Within r2SCAN, rhombohedral Ba7 O21 Ta4 Ti2 (R-3m) (at T = 600 K) is found to have a lattice thermal conductivity within one 100 nm grain (a) of 2.0 W/(m K), a lattice thermal conductivity within one 100 nm grain (b) of 2.0 W/(m K) and a lattice thermal conductivity within one 100 nm grain (c) of 1.4 W/(m K).
monoclinic As1 P3 Si2 Zn2 (C2) (at T = 600 K) was studied in r2SCAN, where its lattice thermal conductivity within one 100 nm grain (a) equals 4.4 W/(m K), its lattice thermal conductivity within one 100 nm grain (b) equals 4.1 W/(m K) and its lattice thermal conductivity within one 100 nm grain (c) equals 4.3 W/(m K).